{"compound": "Mo at the coincidence interface of Ir(111) with Ta-terminated WC-type TaN(0001)", "system": "one solute atom per 1.02 nm², matched at 16:13 surface cells, rotated by 13.9°, TaN strained by 2.7% and 2.7%", "method": "RPBE", "remark": "the same calculation in r2SCAN missed its lab check; an idealized interface, with no sites tried inside the TaN; the conductor would break within itself first", "Rice-Wang change in work of separation per solute atom, solute on the TaN fracture surface (negative if embrittling) [eV]": 1.59}
{"compound": "C substituting for Si at the metastable form of the coincidence interface of Si-terminated NiSi2(111) with O-terminated α-quartz SiO2(0001)", "system": "1 solute per 0.88 nm², 7:4 surface unit cell match, twist angle 19.1°, SiO2 strain 2.4% and 2.4%", "method": "RPBE", "remark": "the same calculation in r2SCAN missed its lab check; an idealized interface, with no sites tried inside the SiO2; the partner has distorted; the clean interface may be only metastable; a lower, rearranged form isn't counted; may depend strongly on the coverage; the conductor would break within itself first; the fracture surfaces are metastable; the bare oxygen-rich face may have a lower form", "Rice-Wang change in work of separation per solute atom, solute on the NiSi2 fracture surface (negative if embrittling) [eV]": -0.54}